First-principles data

Within r²SCAN, Co–Zr–B metallic glass (69 at.% Co, 13 at.% Zr and 18 at.% B) (remark: a learned potential made the glass) is found to have a density of 8.03 g/cm³.

Within r²SCAN, Fe–Co–B–P metallic glass (52 at.% Fe, 30 at.% Co, 7 at.% B and 11 at.% P) (remark: a learned potential made the glass) is found to have a density of 7.612 g/cm³, a mean coordination of 12.395, a mean bond length of 2.517 Å and a formation energy of -0.053 eV/atom.